Relaxed structures from a DFT study of interstitial H at the Al core of the 30° Shockley partial in AlAs (F-43m)

They can include metastable forms and reference structures, such as a clean host or a free molecule. Learned potentials proposed many of the starting structures, and made any amorphous part.

The defect in the dipole's cell (Al288As288H, charge +2, net moment 1 μB), relaxed in r2SCAN:
577
Lattice="21.4726 -19.6914 0.9582 20.3661 19.6914 -0.876 0 0 16.0645" pbc="T T T"
As 12.513 9.415 -0.375
Al 14.849 10.226 -0.257
Al 28.766 10.239 -0.312
As 17.216 6.141 -0.205
As 24.182 6.134 -0.172
Al 19.539 6.952 -0.171
Al 26.487 6.958 -0.225
As 19.513 9.41 -0.188
As 26.462 9.409 -0.232
Al 21.832 10.224 -0.182
As 14.875 12.696 -0.236
Al 17.211 13.507 -0.16
Al 24.148 13.5 -0.178
As 21.94 2.855 -0.088
Al 17.284 3.687 -0.136
Al 24.243 3.68 -0.111
As 21.834 12.682 -0.149
As 17.273 15.971 -0.075
As 24.171 15.958 -0.103
Al 15.239 0.416 0.04
Al 22.064 0.401 0.036
Al 19.61 16.806 -0.05
As 12.994 -0.46 0.126
Al 26.897 -2.875 0.232
Al 13.016 -2.923 0.28
As 29.339 -6.96 0.387
As 31.687 -3.613 0.377
Al 10.744 -6.306 0.464
Al 31.667 -6.109 0.478
As 10.779 -3.896 0.47
As 8.402 -7.013 0.593
Al 6.103 -2.901 0.709
Al 34.043 -2.862 0.808
As 6.149 -0.428 0.848
Al 3.911 0.444 0.953
As 41.26 -0.42 1.053
Al 38.963 0.418 1.11
As 34.247 -0.399 1.185
As 4.237 2.886 1.204
Al 6.599 3.685 1.271
As 6.654 6.146 1.373
Al 34.569 3.776 1.458
As 34.59 6.214 1.504
As 32.243 3.062 1.629
Al 9 6.929 1.555
Al 11.346 10.254 1.611
As 11.44 2.818 1.664
As 13.706 6.138 1.709
Al 29.949 7.014 1.661
As 29.94 9.454 1.678
As 9.597 -0.615 1.755
Al 13.763 3.678 1.784
Al 27.7 3.7 1.834
As 20.705 6.134 1.845
As 27.659 6.152 1.775
Al 16.037 6.953 1.789
Al 23.019 6.951 1.837
As 16.021 9.415 1.763
As 22.991 9.406 1.823
Al 18.349 10.227 1.817
Al 25.303 10.222 1.785
As 18.364 12.69 1.85
As 25.298 12.676 1.814
As 30.067 -0.441 1.945
Al 32.193 0.675 1.919
As 18.457 2.861 1.894
As 25.412 2.859 1.901
Al 20.771 3.678 1.909
Al 20.688 13.509 1.868
Al 23.061 16.804 1.931
As 23.253 -0.424 2.048
Al 25.55 0.405 2.02
As 20.739 15.97 1.951
As 16.307 -0.415 2.103
Al 11.787 0.404 2.054
Al 18.61 0.41 2.059
As 18.757 -16.814 2.197
Al 21.08 -15.983 2.162
As 21.144 -13.525 2.243
As 21.079 -3.692 2.183
Al 16.439 -2.87 2.211
Al 23.393 -2.879 2.189
Al 16.538 -12.677 2.302
Al 23.47 -12.707 2.253
As 16.534 -10.228 2.329
As 23.492 -10.247 2.282
Al 18.849 -9.416 2.284
Al 25.819 -9.436 2.327
As 18.824 -6.961 2.268
As 25.811 -6.973 2.299
Al 14.182 -6.162 2.349
Al 21.14 -6.148 2.251
As 14.141 -3.705 2.308
As 28.096 -3.696 2.279
Al 30.419 -2.865 2.317
Al 28.138 -6.161 2.371
Al 9.565 -3.015 2.395
As 30.495 -10.282 2.47
Al 11.895 -9.445 2.463
As 11.881 -7 2.495
As 32.84 -6.953 2.516
Al 7.24 -6.205 2.613
Al 35.183 -6.171 2.722
As 7.254 -3.756 2.667
Al 7.5 0.415 2.735
As 35.239 -3.7 2.805
Al 37.597 -2.892 2.899
As 2.836 -0.423 2.967
Al 0.547 0.422 3.02
As 37.804 -0.43 3.102
Al 35.529 0.414 3.196
As 7.819 2.824 3.265
As 35.668 2.88 3.433
Al 33.439 7.008 3.536
H 32.234 0.696 3.6
Al 10.189 3.589 3.606
As 10.181 6.073 3.592
As 12.513 9.413 3.642
Al 31.111 3.831 3.679
As 31.11 6.254 3.664
Al 12.511 6.935 3.695
Al 28.777 10.247 3.701
As 14.943 2.856 3.832
As 28.871 2.873 3.835
As 17.21 6.134 3.812
As 24.19 6.137 3.843
Al 19.534 6.95 3.845
Al 26.495 6.966 3.789
As 19.514 9.409 3.827
As 26.47 9.418 3.782
Al 14.847 10.227 3.76
Al 21.834 10.228 3.834
As 14.87 12.697 3.783
Al 24.163 13.511 3.837
As 21.947 2.858 3.926
Al 17.273 3.675 3.883
Al 24.248 3.682 3.903
As 21.845 12.689 3.865
Al 17.205 13.505 3.86
As 17.26 15.969 3.949
As 24.217 15.975 3.91
Al 22.096 0.405 4.047
Al 28.971 0.412 3.982
Al 19.594 16.802 3.97
As 19.8 -0.419 4.061
As 26.695 -0.428 4.06
Al 15.084 0.409 4.077
As 22.222 -16.81 4.164
Al 17.618 -15.979 4.221
Al 24.556 -15.982 4.176
As 17.609 -3.695 4.214
As 24.575 -3.699 4.219
Al 19.914 -2.873 4.183
As 12.747 -0.428 4.19
As 17.673 -13.52 4.295
As 24.627 -13.523 4.264
Al 19.992 -12.699 4.259
Al 26.962 -12.712 4.329
As 20.003 -10.24 4.289
As 26.995 -10.245 4.348
Al 15.379 -9.422 4.349
Al 22.325 -9.426 4.287
As 15.356 -6.971 4.341
As 22.307 -6.967 4.268
Al 24.631 -6.159 4.294
Al 17.665 -6.149 4.278
Al 12.958 -2.882 4.3
Al 26.894 -2.881 4.256
As 13.071 -10.248 4.439
As 29.343 -6.954 4.402
As 31.703 -3.6 4.391
Al 29.33 -9.435 4.454
Al 10.689 -6.145 4.487
Al 31.673 -6.101 4.492
As 10.645 -3.657 4.5
As 8.395 -6.994 4.608
Al 6.174 -2.898 4.72
Al 34.08 -2.882 4.822
As 6.433 -0.433 4.814
Al 4.093 0.413 4.938
As 41.213 -0.424 5.083
Al 38.927 0.42 5.148
As 34.431 -0.45 5.232
As 4.266 2.87 5.21
Al 32.302 0.669 5.274
Al 6.616 3.674 5.27
As 6.663 6.139 5.377
Al 34.594 3.783 5.473
As 34.599 6.219 5.528
Al 9.004 6.929 5.564
Al 11.346 10.256 5.626
As 11.396 2.788 5.705
As 32.285 3.045 5.668
As 13.694 6.119 5.729
Al 29.947 7.019 5.691
As 29.939 9.458 5.697
Al 13.739 3.653 5.81
Al 27.699 3.701 5.835
As 27.658 6.153 5.791
Al 16.029 6.942 5.805
Al 23.02 6.95 5.849
As 16.018 9.406 5.777
As 22.99 9.405 5.838
Al 18.347 10.222 5.832
Al 25.302 10.218 5.8
As 25.293 12.671 5.834
As 18.461 2.862 5.907
As 25.411 2.859 5.918
Al 20.775 3.679 5.921
As 20.706 6.134 5.859
As 18.366 12.685 5.862
Al 20.69 13.507 5.88
Al 23.066 16.809 5.932
As 30.236 -0.388 6.001
Al 18.622 0.409 6.041
As 20.746 15.969 5.958
As 16.326 -0.421 6.055
As 23.247 -0.424 6.079
Al 25.541 0.406 6.056
As 18.749 -16.812 6.215
Al 21.073 -15.98 6.18
As 21.079 -3.691 6.206
Al 16.439 -2.875 6.21
Al 23.393 -2.878 6.209
As 21.142 -13.521 6.259
Al 16.545 -12.673 6.32
Al 23.467 -12.699 6.27
As 23.493 -10.239 6.298
Al 18.852 -9.414 6.303
Al 25.822 -9.429 6.345
As 18.824 -6.959 6.29
As 25.819 -6.964 6.316
Al 14.187 -6.167 6.349
Al 21.14 -6.148 6.271
As 14.142 -3.713 6.285
As 28.119 -3.677 6.293
Al 30.448 -2.84 6.336
Al 11.657 0.39 6.272
As 16.536 -10.224 6.351
Al 11.895 -9.448 6.446
As 11.883 -7.005 6.441
Al 28.148 -6.148 6.386
As 30.497 -10.282 6.483
As 32.837 -6.951 6.534
Al 7.234 -6.216 6.639
Al 9.536 -3.011 6.632
Al 35.182 -6.174 6.748
As 7.231 -3.771 6.72
As 35.234 -3.706 6.844
Al 37.59 -2.889 6.927
As 2.869 -0.415 6.914
Al 0.574 0.422 6.993
Al 7.366 0.439 6.957
As 37.784 -0.426 7.158
As 9.539 -0.606 7.255
Al 35.512 0.453 7.264
As 7.78 2.858 7.301
As 35.677 2.903 7.463
Al 10.166 3.607 7.636
As 10.173 6.086 7.61
Al 33.434 7.023 7.553
Al 31.106 3.784 7.691
As 31.119 6.223 7.679
Al 12.507 6.937 7.711
As 12.513 9.415 7.656
Al 28.766 10.239 7.717
As 14.965 2.858 7.844
As 17.215 6.142 7.827
Al 26.488 6.957 7.805
As 19.512 9.41 7.844
As 26.463 9.408 7.798
Al 14.85 10.221 7.776
Al 21.832 10.225 7.85
As 14.878 12.689 7.798
As 21.941 2.856 7.943
As 28.853 2.894 7.851
Al 17.283 3.687 7.895
Al 24.245 3.681 7.919
As 24.182 6.134 7.859
Al 19.538 6.952 7.86
As 21.834 12.683 7.883
Al 17.213 13.502 7.874
Al 24.148 13.5 7.853
As 24.17 15.958 7.929
Al 29.03 0.456 7.98
As 17.278 15.966 7.96
Al 19.614 16.804 7.984
As 19.761 -0.416 8.081
As 26.747 -0.417 8.064
Al 15.238 0.416 8.071
Al 22.067 0.402 8.066
As 22.231 -16.81 8.171
Al 17.629 -15.973 8.246
Al 24.565 -15.984 8.18
As 17.591 -3.688 8.232
As 24.586 -3.692 8.233
Al 19.901 -2.87 8.199
As 12.993 -0.461 8.158
As 17.678 -13.516 8.314
As 24.631 -13.525 8.271
Al 19.996 -12.696 8.278
Al 26.968 -12.722 8.339
As 20.009 -10.238 8.306
Al 22.329 -9.423 8.304
As 22.314 -6.964 8.284
Al 24.636 -6.153 8.309
Al 17.654 -6.144 8.295
Al 13.016 -2.923 8.312
Al 26.906 -2.873 8.267
As 26.996 -10.253 8.362
Al 15.369 -9.415 8.367
As 15.34 -6.961 8.36
As 29.34 -6.958 8.419
As 31.69 -3.608 8.416
As 13.052 -10.221 8.456
Al 29.33 -9.44 8.469
Al 10.744 -6.305 8.495
Al 31.668 -6.106 8.511
As 10.779 -3.896 8.501
As 8.402 -7.013 8.623
Al 6.103 -2.9 8.741
Al 34.05 -2.861 8.844
As 6.149 -0.428 8.88
Al 3.911 0.444 8.986
As 41.281 -0.423 9.09
As 34.255 -0.397 9.217
Al 38.99 0.417 9.15
As 4.237 2.887 9.235
Al 6.598 3.685 9.303
As 6.654 6.145 9.405
Al 34.581 3.78 9.5
As 34.594 6.216 9.539
Al 9 6.928 9.587
Al 11.346 10.252 9.642
As 11.44 2.818 9.696
As 32.261 3.048 9.699
As 13.706 6.137 9.741
Al 29.945 7.023 9.693
As 29.938 9.462 9.709
As 9.596 -0.614 9.786
Al 13.763 3.678 9.816
As 27.657 6.155 9.807
Al 16.037 6.952 9.822
As 16.022 9.413 9.797
Al 25.303 10.223 9.815
As 25.298 12.677 9.845
As 18.455 2.862 9.925
As 25.41 2.86 9.932
Al 20.77 3.679 9.938
Al 27.697 3.703 9.869
As 20.704 6.134 9.876
Al 23.018 6.952 9.867
As 22.99 9.407 9.854
Al 18.35 10.226 9.85
As 18.366 12.687 9.883
Al 20.69 13.507 9.902
As 30.123 -0.424 10.044
As 20.741 15.968 9.985
Al 23.062 16.803 9.964
As 16.306 -0.414 10.134
As 23.254 -0.423 10.078
Al 11.786 0.404 10.085
Al 18.608 0.41 10.088
Al 25.551 0.407 10.051
Al 32.265 0.677 10.139
As 18.768 -16.814 10.231
Al 21.087 -15.982 10.195
As 21.081 -3.691 10.215
Al 16.439 -2.87 10.242
Al 23.395 -2.877 10.22
As 21.148 -13.523 10.275
Al 16.542 -12.675 10.335
Al 23.473 -12.706 10.285
As 23.494 -10.245 10.314
Al 18.851 -9.415 10.316
As 18.825 -6.96 10.3
As 25.814 -6.97 10.332
Al 21.141 -6.147 10.284
As 14.14 -3.704 10.339
As 28.103 -3.689 10.314
As 16.535 -10.226 10.362
Al 25.821 -9.434 10.359
Al 14.182 -6.161 10.381
Al 28.141 -6.157 10.403
Al 9.564 -3.015 10.427
Al 30.429 -2.864 10.365
As 30.495 -10.283 10.502
Al 11.894 -9.442 10.495
As 11.881 -6.998 10.527
As 32.84 -6.955 10.548
Al 7.239 -6.204 10.643
As 7.254 -3.755 10.699
Al 35.185 -6.176 10.754
As 35.243 -3.707 10.836
Al 7.5 0.414 10.767
Al 37.601 -2.896 10.932
As 2.842 -0.424 11.003
As 37.821 -0.436 11.134
Al 0.555 0.421 11.059
Al 35.549 0.41 11.204
As 7.819 2.824 11.297
As 35.685 2.874 11.465
Al 10.189 3.588 11.638
As 10.181 6.073 11.624
Al 33.437 7.012 11.567
Al 31.102 3.851 11.711
As 31.104 6.271 11.696
Al 12.511 6.934 11.727
As 12.513 9.412 11.674
Al 28.775 10.253 11.732
As 17.21 6.133 11.845
Al 26.49 6.969 11.819
As 26.468 9.421 11.813
Al 14.847 10.226 11.793
As 14.87 12.696 11.816
As 14.943 2.856 11.864
As 28.864 2.88 11.87
Al 17.273 3.675 11.916
Al 24.242 3.684 11.932
As 24.186 6.139 11.874
Al 19.535 6.949 11.878
As 19.514 9.409 11.86
Al 21.834 10.227 11.867
As 21.846 12.688 11.899
Al 17.206 13.504 11.893
Al 24.163 13.51 11.87
As 24.218 15.974 11.943
Al 28.953 0.418 12.038
As 21.942 2.858 11.956
As 17.261 15.967 11.983
Al 19.595 16.801 12.004
As 19.794 -0.419 12.09
As 26.681 -0.428 12.092
Al 15.084 0.409 12.109
Al 22.089 0.405 12.074
As 22.225 -16.81 12.198
Al 24.558 -15.982 12.21
As 17.608 -3.695 12.246
Al 19.913 -2.874 12.214
As 12.747 -0.428 12.222
Al 17.629 -15.978 12.254
As 17.676 -13.519 12.328
As 24.628 -13.523 12.297
Al 19.995 -12.698 12.291
As 20.004 -10.24 12.321
Al 22.326 -9.425 12.319
As 22.307 -6.966 12.3
Al 24.631 -6.158 12.326
Al 17.664 -6.149 12.31
As 24.574 -3.699 12.251
Al 12.958 -2.881 12.332
Al 26.892 -2.879 12.288
Al 26.962 -12.712 12.362
As 26.995 -10.246 12.38
Al 15.379 -9.42 12.381
As 15.355 -6.971 12.373
As 29.341 -6.957 12.435
As 31.701 -3.614 12.428
As 13.07 -10.244 12.471
Al 29.329 -9.437 12.486
Al 10.689 -6.143 12.52
Al 31.671 -6.111 12.526
As 10.645 -3.655 12.532
As 8.394 -6.989 12.64
Al 6.175 -2.899 12.753
Al 34.07 -2.884 12.838
As 6.435 -0.434 12.847
Al 4.095 0.413 12.973
As 41.213 -0.425 13.118
Al 32.231 0.678 13.117
As 34.372 -0.436 13.201
Al 38.927 0.42 13.182
As 4.267 2.869 13.244
Al 6.616 3.674 13.303
As 6.663 6.139 13.409
Al 34.587 3.776 13.49
As 34.595 6.214 13.556
Al 9.005 6.929 13.596
As 11.396 2.788 13.737
As 32.277 3.028 13.674
Al 29.938 7.031 13.72
As 29.935 9.467 13.728
Al 11.346 10.253 13.658
Al 13.74 3.653 13.843
As 13.694 6.119 13.762
As 27.652 6.16 13.821
Al 16.029 6.942 13.838
As 16.018 9.407 13.81
Al 25.302 10.219 13.833
As 18.461 2.861 13.939
As 25.4 2.861 13.947
Al 27.685 3.708 13.864
As 20.706 6.133 13.892
Al 23.02 6.95 13.882
As 22.99 9.405 13.871
Al 18.348 10.222 13.865
As 18.367 12.685 13.896
As 25.293 12.671 13.867
Al 20.691 13.507 13.913
As 30.231 -0.386 14.027
Al 20.774 3.678 13.954
As 20.746 15.969 13.991
Al 23.067 16.808 13.966
As 16.326 -0.421 14.087
As 23.228 -0.426 14.106
Al 18.621 0.409 14.073
Al 25.515 0.407 14.079
As 18.753 -16.813 14.25
Al 21.076 -15.98 14.215
As 21.076 -3.694 14.238
Al 16.439 -2.875 14.242
Al 23.389 -2.88 14.24
As 21.142 -13.522 14.292
Al 23.467 -12.699 14.303
As 23.492 -10.239 14.33
Al 18.85 -9.416 14.335
As 18.822 -6.961 14.322
As 25.818 -6.965 14.348
Al 21.138 -6.15 14.303
As 14.142 -3.712 14.317
As 28.116 -3.678 14.326
Al 11.658 0.39 14.305
Al 16.542 -12.676 14.35
As 16.534 -10.227 14.383
Al 25.822 -9.43 14.377
Al 14.186 -6.167 14.381
Al 28.147 -6.149 14.419
Al 30.442 -2.837 14.364
As 30.497 -10.283 14.516
Al 11.894 -9.446 14.478
As 11.883 -7.004 14.473
As 32.838 -6.955 14.566
Al 7.235 -6.216 14.673
Al 9.537 -3.011 14.665
Al 35.179 -6.167 14.776
As 7.232 -3.771 14.754
As 35.227 -3.693 14.868
As 2.867 -0.416 14.948
Al 37.584 -2.886 14.955
Al 0.571 0.421 15.028
Al 7.368 0.439 14.99
As 37.745 -0.42 15.175
As 9.54 -0.606 15.288
Al 35.463 0.459 15.271
As 7.781 2.858 15.334
As 35.665 2.903 15.486
As 10.173 6.086 15.642
Al 33.43 7.02 15.581
Al 10.166 3.607 15.668
Al 31.089 3.789 15.695
As 31.113 6.226 15.698
Al 12.508 6.938 15.743
As 14.966 2.858 15.877
As 28.84 2.893 15.872
Al 28.982 0.45 15.982
As 19.759 -0.417 16.115
As 26.71 -0.422 16.08
As 22.231 -16.812 16.206
Al 24.565 -15.985 16.214
Al 19.9 -2.871 16.232
Al 17.621 -15.976 16.274
As 17.673 -13.519 16.345
As 24.63 -13.526 16.304
Al 19.993 -12.698 16.309
As 20.006 -10.241 16.338
Al 22.327 -9.426 16.336
As 22.311 -6.967 16.316
Al 24.633 -6.156 16.341
Al 17.653 -6.145 16.328
As 17.59 -3.689 16.264
As 24.58 -3.696 16.265
Al 26.967 -12.723 16.371
As 26.995 -10.254 16.394
Al 15.368 -9.416 16.398
As 15.339 -6.963 16.392
As 13.05 -10.223 16.487
Al 29.329 -9.441 16.501
